aqueous oxidation of the Ge-Si bond of Ge(SiH3)(OH)2-SiH3 (a cluster model of SiGe) by peracetic acid with HF, 3 further explicit waters, etchant at 1 mol/L, its parts already together, multistep oxidation
functional: r2SCAN-D4/SMD//B3LYP-D4
remark: this method missed its lab check; ωB97M-V's barriers for Ge and SiGe are far above those from measured etch rates
activation free energy at 25 °C (largest rise from the reactants or any earlier minimum): 73.9 kJ/mol
log10 k (Eyring, per bond, k in s⁻¹, 25 °C, 1 M preassociated etchant): -0.2

the aqueous oxidation of the Si-Si bond of SiH2(SiH3)-SiH3 (a cluster model of silicon) by H2O2 with NH3, 3 further explicit waters, etchant at 1 mol/L, its parts already together, multistep oxidation
functional: PBE0-D3(BJ)/SMD//B3LYP-D4
remark: this method missed its lab check
activation free energy at 25 °C (largest rise from the reactants or any earlier minimum): 79.0 kJ/mol
log10 k (Eyring, per bond, k in s⁻¹, 25 °C, 1 M preassociated etchant): -1.0

the aqueous cleavage of the Ga-O bond of [Ga(OH)3-OSi(OH)3]⁻ (a cluster model of a silicate of Ga) by H2O2 (keeping its O-O bond), 3 further explicit waters, etchant at 1 mol/L, a path on which the metal first binds the new group
functional: PBE0-D3(BJ)/SMD//B3LYP-D4
remark: this method missed its lab check; the metal has fewer neighbors than in many solids, so may react far more easily than its film; the metal may hold too few waters; ωB97M-V's barriers on metals are below measured ones; forms with a further bridge, which can be much lower, were left out
activation free energy at 25 °C (largest rise from the reactants or any earlier minimum): 63.9 kJ/mol
log10 of the reaction rate per bond in 1/s from the Eyring equation at 25 °C with 1 M etchant: 1.6

the aqueous oxidation of the Si-H bond of Si(GeH3)2(SiH3)-H (a cluster model of SiGe) by H2O2, 3 further explicit waters, etchant at 1 mol/L, multistep oxidation
functional: r2SCAN-D4/SMD//B3LYP-D4
remark: this method missed its lab check
activation free energy at 25 °C (largest rise from the reactants or any earlier minimum): 99.8 kJ/mol
log10 of the reaction rate per bond in 1/s from the Eyring equation at 25 °C with 1 M etchant: -4.7

aqueous etch step in which HF cleaves the Si-O bond of SiF₂-O in the ring cluster SiF₂O(SiH₂O)₂ used to model strained SiO₂, 3 further explicit waters, etchant at 1 mol/L, associative path
functional: ωB97M-V/SMD//B3LYP-D4
remark: this method missed its lab check
activation free energy at 25 °C (largest rise from the reactants or any earlier minimum): 40.8 kJ/mol
log10 of the reaction rate per bond in 1/s from the Eyring equation at 25 °C with 1 M etchant: 5.6
per-bond log_10(k_TST/L mol⁻¹ s⁻¹) at 25 °C in the dilute limit: 5.6

the aqueous cleavage of the Si-Si bond of SiH2-SiH2 in the ring SiH2(SiH2)3 (a cluster model of amorphous silicon) by OH⁻, 3 further explicit waters, etchant at 1 mol/L, direct path with no adduct
functional: ωB97M-V/SMD//B3LYP-D4
remark: this method missed its lab check
activation free energy at 25 °C (largest rise from the reactants or any earlier minimum): 52.8 kJ/mol
log10 of the reaction rate per bond in 1/s from the Eyring equation at 25 °C with 1 M etchant: 3.6
per-bond log_10(k_TST/L mol⁻¹ s⁻¹) at 25 °C in the dilute limit: 3.6

the aqueous cleavage of the Si-Ge bond of SiH3-GeH3 (a cluster model of SiGe) by HF, 3 further explicit waters, etchant at 1 mol/L, associative path
functional: ωB97M-V/SMD//B3LYP-D4
remark: this method missed its lab check; ωB97M-V's barriers for Ge and SiGe are far above those from measured etch rates
activation free energy at 25 °C (largest rise from the reactants or any earlier minimum): 85.1 kJ/mol
log10 of the reaction rate per bond in 1/s from the Eyring equation at 25 °C with 1 M etchant: -2.1
per-bond log_10(k_TST/L mol⁻¹ s⁻¹) at 25 °C in the dilute limit: -2.1

Si–N bond cleavage in the silicon nitride cluster model Si(NHSiH₃)₂(OH)-NHSiH₃ by HF with H₃PO₄ in aqueous solution, 3 further explicit waters, etchant at 1 mol/L, its parts already together, associative path
functional: ωB97M-V/SMD//B3LYP-D4
remark: this method missed its lab check; another path, with a much lower barrier, may be taken instead; ωB97M-V's Si-N barriers are far below those from measured etch rates
overall free-energy barrier ΔG‡ (25 °C, largest climb from the reactants or any earlier minimum, even an off-pathway one): 80.9 kJ/mol
log10 k (Eyring, per bond, k in s⁻¹, 25 °C, 1 M preassociated etchant): -1.4